Computed values

Calculations on O5VW (Pmc21) with DFT (r2SCAN) yield a density of states within about 0.4 eV of the Fermi energy of 0.320 states/eV per atom.

Calculations on MnNi (P-6m2) with DFT (r2SCAN) (remark: not the ground state; doubtful; without LO-TO splitting) yield a highest optical phonon frequency at Γ of 309 cm-1.